Simulation summary

BeCdSn₂As₄ (I4̄2m) / r2SCAN+rVV10 / net magnetic moment: 0.0 μB/atom